Task: estimate the DD-r2SCANH result for RbMgAs in P4/nmm.
Answer: theoretical VBM–CBM gap 2.22 eV